Computed values

Q: What does PBEsol give for the (101) Ho2SbO2 surface in #139 (3.6 Å thick)?
A: The WF is 3.89 eV.

Task: estimate the r2SCAN+SOC result for the (100) TiTa2NbC4 surface in #119 (4.4 Å thick).
Answer: WF 3.28 eV

Task: estimate the HSE06 result for the (110) Mn2Ag2AsS6 surface in #12 (15.2 Å thick) (remark: not the ground state).
Answer: WF 5.04 eV

Task: estimate the r2SCAN result for the (0001) surface of CrRu3 in P63/mmc (4.2 Å film).
Answer: WF 4.89 eV

Task: estimate the SCAN+rVV10 result for the (100) Sn2HgBi2 surface in #2 (13.2 Å thick).
Answer: WF 4.41 eV

Task: estimate the HSE06 result for the (001) La5Ga2 surface in #15 (8.7 Å thick).
Answer: WF 2.69 eV

Task: estimate the LDA result for the (110) CrIrGa2 surface in #225 (8.5 Å thick).
Answer: WF 4.89 eV

Q: What does HSEsol give for the (100) SrFeB surface in #129 (3.7 Å thick) (remark: doubtful)?
A: The WF is 3.40 eV.

Q: What does PBEsol give for the (11-20) Mg4IrPtAl2 surface in #187 (8.6 Å thick)?
A: The WF is 4.22 eV.

Q: What does mTASK give for the (110) surface of MgHfZrAg in P4mm (4.5 Å film)?
A: The WF is 2.80 eV.

Q: What does SG4 give for the (010) Cu5Zn6 surface in #71 (9.4 Å thick)?
A: The WF is 4.19 eV.

Q: What does optB88-vdW give for the (100) MgLaSn surface in #129 (9.2 Å thick)?
A: The WF is 3.09 eV.